reconstructed amorphous Al₂O₃ with F, one impact of a neutral 25 eV Ar atom, incident along the surface normal, aim point 0.1 Å from the topmost Al, trajectory 0.84 Å from F (1.3 Å above the top) and 0.10 Å from a top Al, T = 0 K; r2SCAN molecular dynamics (remark: one trajectory, not a mean; a learned potential made the glass); greatest depth of the Ar (below the host's highest atom, negative above it): -1.19 Å; closest approach of the projectile to any Al atom: 1.79 Å; closest approach of the projectile to any F atom: 1.65 Å; closest approach of the projectile to any O atom: 2.06 Å; greatest recoil energy of any of the slab's Al atoms: 3.23 eV; greatest recoil energy of any of the slab's O atoms: 1.77 eV
freestanding (210)-oriented brookite (Pbca) TiO₂ film 4 cation layers thick, 7 adsorbed H₂O per face per 73 Å² surface unit cell, indices based on a 9.2 × 5.4 × 5.1 Å unit cell; r2SCAN on r2SCAN+rVV10 geometries (remark: not checked against measurements; some molecules are loosely bound and turn easily; sensitive to the arrangement of H); magnitude of the difference between its faces' vacuum levels: 0.02 eV
gaseous Al(NEt2), name: (diethylamido)aluminium; G0W0@ωB97X-D3(BJ)//ωB97X-D3(BJ) (remark: not checked against measurements); binding energy of occupied level 14 (counted from the highest, with levels of like energy grouped): 24.6 eV; binding energy of occupied level 15 (counted from the highest, with levels of like energy grouped): 27.3 eV
TiAl in No. 123, freestanding NW (wire axis ∥ [100], D = 1.01 nm), four-atom-cell indices, 20 atoms/period as Al₁₀Ti₁₀, 300 K, current along the axis; RPBE on rescaled r2SCAN geometries (remark: not checked against measurements); ballistic conductance (Fermi level shifted by -0.2 eV): 3.14 G₀; ballistic conductance (Fermi level shifted by -0.1 eV): 3.35 G₀; ballistic conductance (Fermi level shifted by +0.1 eV): 2.90 G₀; ballistic conductance (Fermi level shifted by +0.2 eV): 3.29 G₀
the aqueous cleavage of the Zr-O bond of Zr(OH)3-OSi(OH)3 (a cluster model of a silicate of Zr) by H2O2 (keeping its O-O bond), 3 further explicit waters, etchant at 1 mol/L, a path on which the metal first binds the new group; ωB97M-V/SMD//B3LYP-D4 (remark: this method missed its lab check; the metal has fewer neighbors than in many solids, so may react far more easily than its film; the metal may hold too few waters; ωB97M-V's barriers on metals are below measured ones; forms with a further bridge, which can be much lower, were left out); Gibbs energy barrier at 25 °C (largest rise from the reactants or any minimum reached first): 56.9 kJ/mol; log10 of the Eyring rate per bond in s⁻¹ (25 °C, 1 mol/L of etchant): 2.8
the reaction CCHCHCHCHC* → 2 CHCHC* on Si/Ti-terminated C54-TiSi2(131) (axes a < b < c); harmonic transition-state theory on r2SCAN+rVV10//rev-vdW-DF2 (remark: the same calculation in rev-vdW-DF2 missed its lab check on barriers); log10 of the forward rate constant in s⁻¹ (200 °C): 1.5; log10 of the forward rate constant in s⁻¹ (300 °C): 3.6; log10 of the forward rate constant in s⁻¹ (400 °C): 5.1; log10 of the backward rate constant in s⁻¹ (300 °C, per site at unit coverages): -0.2
Al–P bond cleavage in Al(OH)₂(H₂O)-PH₂ (a cluster model of AlP) by H₃PO₄ in aqueous solution, 3 extra explicit H2O, [etchant] = 1 M, incoming ligand coordinates to the metal first; ωB97M-V/SMD//B3LYP-D4 (remark: this method missed its lab check; the change with temperature is unreliable; the metal has fewer neighbors than in many solids, so may react far more easily than its film; the metal may hold too few waters; ωB97M-V's barriers on metals are below measured ones); Gibbs energy barrier at 80 °C (largest rise from the reactants or any minimum reached first): 31.5 kJ/mol; log10 of the Eyring rate per bond in s⁻¹ (80 °C, 1 mol/L of etchant): 8.2; Gibbs energy barrier at 160 °C (largest rise from the reactants or any minimum reached first): 34.0 kJ/mol; log10 of the Eyring rate per bond in s⁻¹ (160 °C, 1 mol/L of etchant): 8.8
protonolysis reaction AlH(CH₃)₂(g) + PH₃(g) → Al(CH₃)₂(PH₂)(g) + H₂(g); ωB97M-V//ωB97X-D3(BJ) (remark: this method missed its lab check on activation energies); activation enthalpy at 298 K (from separated reactants, singlet path): 67.6 kJ/mol
protonolysis reaction SiCl₃CH₃(g) + HCl(g) → SiCl₄(g) + CH₄(g); transition-state theory with Eckart tunneling on r2SCAN-D4//ωB97X-D3(BJ) (remark: the same calculation in ωB97M-V missed its lab check on rates); log10 of the rate constant in cm³ molecule⁻¹ s⁻¹ (100 °C, high-pressure limit): -41.1; log10 of the rate constant in cm³ molecule⁻¹ s⁻¹ (200 °C, high-pressure limit): -35.2; log10 of the rate constant in cm³ molecule⁻¹ s⁻¹ (300 °C, high-pressure limit): -31.4; log10 of the rate constant in cm³ molecule⁻¹ s⁻¹ (400 °C, high-pressure limit): -28.7
inverse spinel Zn₂SnO₄ in No. 91, barium atom occupying a tin lattice site; r2SCAN with HSE06 band edges (remark: the host's gap may be too narrow; the carriers probably lie mostly on the host's atoms); transition level above valence band (-1/-2): 1.96 eV; transition level below conduction band (-1/-2): 1.31 eV
Ru(EtCp)2 adsorbed on GaN(0001), with OH on three in four of the top Ga atoms and H2O on the rest, coverage 0.95 per nm², intact; r2SCAN+rVV10 (remark: the slab has an unscreened polarization field; the surface is metastable, as it has a lower form); deformation energy of the surface: 0.07 eV; deformation energy of the adsorbate: 0.02 eV; interaction energy of the deformed adsorbate and surface: -0.89 eV; nonlocal dispersion term of the adsorption energy: -0.61 eV
CdTe in F-43m, Al on Cd's site at the Te core of the 30° Shockley partial, Burgers vector 1/6⟨112⟩, line along ⟨110⟩, glide plane (111), lowest core structure found, one defect per 18.5 Å of line; HSE06 on r2SCAN geometries (remark: the same calculation in r2SCAN missed its lab check in Si; includes the potential of a charged line, which depends on the cell); binding energy to the dislocation (positive if they attract, charge +1): 0.54 eV
SnS-type monolayer of Si₂SSe (Si and S above, Si and Se below), in a form with the cell's two metals shifted opposite ways, on the polar form's lattice; DFT (r2SCAN) (remark: not checked against measurements; the gap closes away from the polar form, so it's sensitive to the k-mesh; the gap closes, so it's sensitive to the k-mesh); energy relative to the polar form: 326.57 meV per 4-atom cell
hydroxyl-terminated monoclinic HfO₂(1̄11) with 2.3 terminal and 2.3 bridged OH per nm², band of the Hf-O stretch of OH bonded to Hf (one mode per cell) at the reacting site before the step O-H* + Si(nPr)Cl3 → O-Si(nPr)Cl2* + HCl, computational cell 1.3 nm² in area; DFT (PBEsol) (remark: not checked against measurements; less sure, as it couples to atoms that were held); infrared intensity (per cell, field normal to the surface): 22 km/mol
solid Ti(C13H21)(C7H7) (C13H21 has SMILES CC(C)(C)c1cc[c-](C(C)(C)C)c1, C7H7 has SMILES C1=CC=C[CH-]C=C1), molecular crystal, space group P21/c, Z = 4 in the primitive cell, hypothetical structure based on the Zr analogue; r2SCAN-D4//rev-vdW-DF2 (remark: the same calculation in rev-vdW-DF2 missed its lab check on differences between like compounds); static sublimation energy (no vibrations): 105.9 kJ/mol; sublimation enthalpy at 298 K (estimated as the static energy minus 2RT): 100.9 kJ/mol; D4 dispersion part of the static sublimation energy: 73.1 kJ/mol
GaAlAs₂ (P-4m2) doped with beryllium to 6.8×10²⁰ cm⁻³ (6.25% of the gallium sites), neutral dopants arranged periodically in an ordered alloy, fixed undoped r2SCAN cell, without spin-orbit interaction; DFT (r2SCAN) (remark: not checked against measurements); band velocity relative to the undoped band's (corrected for the array's band folding, at the Fermi surface): 0.99; spectral weight kept by the unfolded band (at the Fermi surface): 99 %; share of the band on Be (at the Fermi surface): 0.8 %; share of the band on the replaced atom before doping (at the Fermi surface): 0.9 %
Au in No. 225, vacancy-trapped fluorine, F coordinated by 12 Au, vacancy formation energy included, F from HF releasing H₂; PBEsol on rescaled r2SCAN geometries (remark: not checked against measurements; it has a very soft mode at the vacancy, so its vibrations are rough); solution energy (with zero-point energy from r2SCAN): 2.05 eV
beta-Ga2O3 in C2/m, N on O's site next to a vacancy of O, on the O site with 4 Ga neighbours at a mean 2.01 Å and the O site with 4 Ga neighbours at a mean 2.01 Å, net spin 1 μB at charge +2 and 0 μB at charge +1, in a metastable form at charge +2; DD-r2SCAN + one-dimensional multiphonon theory with HSE06 coupling (remark: other routes probably dominate; depends on where the coupling is taken; such values missed their lab check badly, and real capture can be far faster); direct multiphonon capture cross-section at 300 K (electron capture at charge +2): 6.5e-22 cm²
non-polar orthorhombic (Pbcn) HfO2 with Y on 6.25% of the cation sites and H on 3.12% of the anion sites, stress-free, one quasi-random Hf30Y2O62H2 cell; r2SCAN+rVV10; effective coordination number of Y: 5.9; mean bond length of Y: 2.230 Å; effective coordination number of Hf: 5.8; mean bond length of Hf: 2.078 Å; effective coordination number of O: 2.9; mean bond length of O: 2.083 Å
gaseous Sc(OAc)3⁺, doublet, rearranged, cation of: tris(acetato)scandium; ωB97X-D3(BJ); Hirshfeld charge on the Sc atom: 0.80 e; Hirshfeld spin population on the Sc atom: 0.00
reaction Zr(cyclo[C(CH3)CHCCHCH])(MeCp)* → Zr(MeCp)* + cyclo[C(CH3)CHCCHCH]* on Al-terminated D023-ZrAl3(110); rev-vdW-DF2 (remark: the saddle has no imaginary mode on a rigid slab; the barrier may be too low, as DFT didn't follow the whole path; DFT didn't follow the whole path); Zr-C distance in the transition state (breaking bond): 3.65 Å; net Bader charge on the adsorbate in the transition state: -0.80 e; zero-point correction to the forward barrier: -0.02 eV
Mo in Im-3m, B-N pair (interstitial B and interstitial N), 108-site supercell; PBEsol on rescaled r2SCAN geometries (remark: not checked against measurements; the interaction reaches far, so further shells and periodic images may matter; only an order of magnitude, with no vibrational entropy); log10 of the equilibrium pairing constant (the pairs' concentration over the product of the lone atoms', all per host atom, in dilute solution at 100 °C): 6.3; log10 of the equilibrium pairing constant (the pairs' concentration over the product of the lone atoms', all per host atom, in dilute solution at 400 °C): 3.8
surface reaction SiHCl₃_ad → SiCl₃_ad + H_ad on Si-terminated Mo₃Si(110) in the presence of 5.9 coadsorbed I per nm², slab area 1.35 × 10⁻¹⁴ cm² per cell; rev-vdW-DF2 (remark: this method missed its lab check on clean surfaces' barriers; the barrier may be too high, as the path starts above the reactants' lowest state; the layer rearranges into a higher form than its reference, and a lower one may exist; it binds differently on the clean surface; the clean surface's value is doubtful); energy of the transition state less that on the clean surface, both relative to the gas: 1.81 eV
OH adsorbed on Rh(111) precovered with 11.9 F per nm², 1.01 nm² cell; rev-vdW-DF2; shortest bond from adsorbate O to surface Rh: 2.02 Å; O-H bond length within the adsorbate: 1.03 Å
protonolysis reaction TaBr₅(g) + CH₃CH₂OH(g) → Ta(CH₃CH₂O)Br₄(g) + HBr(g); r2SCAN-D4//ωB97X-D3(BJ) (remark: the same calculation in ωB97M-V missed its lab check on activation energies); activation enthalpy at 298 K (from separated reactants, singlet path): -21.7 kJ/mol
bare Nb(110), ordered monolayer of the carboxylic acid C13H26O2 (R-COOH → RCOO* + ½ H2, R = dodecyl), 3.72 molecules per nm², 2 per cell; r2SCAN+rVV10 on rev-vdW-DF2 geometries (remark: this kind of calculation missed its lab check; such changes were mostly too negative; a carboxylate has bent over, and binds through its carbon too); change in work function on coating: -1.17 eV
Si₂N₂O in No. 36, sinoite-type structure with c < b < a, uniaxial tensile loading along [100], all other stress components relaxed to zero; DFT (r2SCAN); true tensile stress (at 1% tensile strain): 2.96 GPa; true tensile stress (at 2.5% tensile strain): 7.45 GPa; true tensile stress (at 5% tensile strain): 15.0 GPa; true tensile stress (at 7.5% tensile strain): 22.5 GPa; true tensile stress (at 10% tensile strain): 29.9 GPa; true tensile stress (at 12.5% tensile strain): 37.0 GPa
pristine AlN (101̄0) facet, surface Al atom (bonded to 3 N, and to O of the adsorbate; level with the adsorbate-free surface's top heavy atom; one of 2 alike) beside reacted hexafluoroacetylacetone (enol) (split into C5H2F5O2 (on Al and N) and F (on Al)), adsorbed at a surface density of 1.08 × 10¹⁴ per cm²; PBEsol ΔSCF on r2SCAN+rVV10 geometries (remark: its lab check passed, but had no case like this; its calibration, in a metal, may not carry over; other products may be lower); core-level Al 2p3/2 binding energy (from the vacuum level of the adsorbate-free surface, calibrated to one measured line): 78.57 eV
single interstitial Co atom in a-Hf₂Si₂O₅N₂, charge -1, Fermi level at the gap centre, ⟨lowest-energy site⟩ averaged over the simulation cells; r2SCAN+rVV10 on r2SCAN geometries (remark: not checked against measurements; a learned potential made the glass); solution energy (against bulk Co): 2.59 eV; solution energy (against a free Co atom): -2.31 eV
vitreous Si₄O₅N₂, reaction Si-N + HBr → Si-Br + H-N of one molecule with one Si-N bond, attack at Si bearing 2 O and 2 N, one 1.73 Å bond chosen as representative, leaving N attached to 3 Si with its other bonds 107° and 129° from it; PBE0-D3(BJ) on r2SCAN+rVV10 geometries (remark: a learned potential made the glass; the attacked bond doesn't fully break); computed gap of the cell at Γ (in the product): 5.43 eV
Ru(CH3C(CH)CHC(CH2)CH3) adsorbed on Ru(10-15) precovered with 13.3 O per nm², slab area 1.35 × 10⁻¹⁴ cm² per cell; RPBE//rev-vdW-DF2 (remark: the same calculation in rev-vdW-DF2 missed its lab check on clean surfaces; the layer rearranges into a higher form than its reference, and a lower one may exist; the search may have missed a lower arrangement of the layer; it binds differently on the clean surface); change in adsorption energy from the clean surface (positive if weaker): 2.74 eV
Pt(111)/w-AlN(0001)/Pt(111) capacitor in short circuit, 8 cation planes thick, fcc Pt strained to fit the film, abrupt single-domain model, with 1 N added for each outermost cation at its top interface, polarized away from the top interface, planes counted from the interface that the polarization points away from; r2SCAN+rVV10 (remark: not checked against measurements; an electrode reconstructed); mean cation Bader charge in cation plane 1: 2.39 e; mean cation Bader charge in cation plane 2: 2.40 e; mean cation Bader charge in cation plane 3: 2.40 e; mean cation Bader charge in cation plane 4: 2.40 e; mean cation Bader charge in cation plane 5: 2.40 e; mean cation Bader charge in cation plane 6: 2.40 e